Simulation summary

| compound | system | functional | remark | result |
|---|---|---|---|---|
| Ga dangling-bond site backed by three N and substituted with Mg, near the interface of Si3N4 on the polar orientations of Al0.25Ga0.75N | in Al0.25Ga0.75N, 0.6 Å from the metal-polar Al0.25Ga0.75N(0001)/Si3N4 interface (no. 1) | HISS | one site in one model; the defect moves or rebonds away from this site; the same calculation in HSE06 missed its lab check | Fermi level position above the Al0.25Ga0.75N VBM where the stable charge state changes between 0 and -2 3.88 eV |
| a Ga dangling bond (backed by three N) with added O near the interface of SiO2 on the polar faces of Al0.25Ga0.75N | 0.6 Å into the Al0.25Ga0.75N from interface 1, the metal face, (0001), of Al0.25Ga0.75N against SiO2 | HISS | one site in one model; a lower structure may be missing; the passivant also bonds to other atoms; the passivant doesn't stay bonded at the defect; the defect moves or rebonds away from this site; the same calculation in HSE06 missed its lab check | Fermi level position above the Al0.25Ga0.75N VBM where the stable charge state changes between +1 and -1 1.80 eV |